Computed values

Q: What does r2SCAN give for SnGeC in P-1, No. 2?
A: The largest atom-resolved magnetic moment is 0.25 μ_B, the saturation magnetisation μ_0M_s is 0.00 T, the absolute DOS spin polarization at EF is 0.00 % and the energy gain of the FM state over the most stable alternative spin configuration is -4 meV per magnetic atom.

Q: What does r2SCAN give for Cr3Fe3Si2B in P-62m, No. 189?
A: The largest atom-resolved magnetic moment is 2.07 μ_B, the saturation magnetisation μ_0M_s is 0.00 T, the absolute DOS spin polarization at EF is 0.00 % and the energy gain of the FM state over the most stable alternative spin configuration is -64 meV per magnetic atom.

Q: What does r2SCAN+rVV10 give for Ca8CoBi3N3 in P4/mmm (remark: the magnetic order is undecided)?
A: The largest atom-resolved magnetic moment is 2.12 μ_B, the saturation magnetisation μ_0M_s is 0.00 T, the absolute DOS spin polarization at EF is 0.00 % and the energy gain of the FM state over the most stable alternative spin configuration is -1 meV per magnetic atom.

Task: estimate the r2SCAN result for Co2BeSi in Fm-3m.
Answer: largest atom-resolved magnetic moment 0.39 μ_B, saturation magnetisation μ_0M_s 0.00 T, absolute DOS spin polarization at EF 0.00 % and energy gain of the FM state over the most stable alternative spin configuration -10 meV per magnetic atom

Q: What does r2SCAN give for Ti2Mo in I4/mmm, No. 139 (remark: the magnetic order is undecided)?
A: The largest atom-resolved magnetic moment is 0.36 μ_B, the saturation magnetisation μ_0M_s is 0.21 T, the absolute DOS spin polarization at EF is 8 % and the energy gain of the FM state over the most stable alternative spin configuration is 3 meV per magnetic atom.

Q: What does r2SCAN give for SrCoSb2S5 in P21/c, No. 14?
A: The largest atom-resolved magnetic moment is 2.31 μ_B, the saturation magnetisation μ_0M_s is 0.00 T and the energy gain of the FM state over the most stable alternative spin configuration is -61 meV per magnetic atom.

Q: What does r2SCAN+U give for Fe2GaVO6 in Pna21, No. 33?
A: The largest atom-resolved magnetic moment is 3.90 μ_B, the saturation magnetisation μ_0M_s is 0.00 T and the energy gain of the FM state over the most stable alternative spin configuration is -145 meV per magnetic atom.

Q: What does r2SCAN+U give for NiInO3 in Pnma?
A: The largest atom-resolved magnetic moment is 1.16 μ_B, the saturation magnetisation μ_0M_s is 0.23 T, the absolute DOS spin polarization at EF is 100 % and the energy gain of the FM state over the most stable alternative spin configuration is 46 meV per magnetic atom.

Q: What does r2SCAN give for MnCoAl2 in I4/mmm, No. 139?
A: The largest atom-resolved magnetic moment is 3.12 μ_B, the saturation magnetisation μ_0M_s is 0.00 T, the absolute DOS spin polarization at EF is 0.00 % and the energy gain of the FM state over the most stable alternative spin configuration is -46 meV per magnetic atom.

Q: What does r2SCAN give for Mo3Mn in P4/mmm, No. 123?
A: The largest atom-resolved magnetic moment is 3.08 μ_B, the saturation magnetisation μ_0M_s is 0.36 T, the absolute DOS spin polarization at EF is 20 % and the energy gain of the FM state over the most stable alternative spin configuration is 118 meV per magnetic atom.

Q: What does r2SCAN give for Fe7Ni2Al in P4/mmm (remark: the magnetic order is undecided)?
A: The largest atom-resolved magnetic moment is 3.01 μ_B, the saturation magnetisation μ_0M_s is 0.00 T, the absolute DOS spin polarization at EF is 0.00 % and the energy gain of the FM state over the most stable alternative spin configuration is -2 meV per magnetic atom.

Task: estimate the r2SCAN result for Mn2TiGe in Fm-3m, No. 225.
Answer: largest atom-resolved magnetic moment 3.16 μ_B, saturation magnetisation μ_0M_s 1.00 T and absolute DOS spin polarization at EF 15 %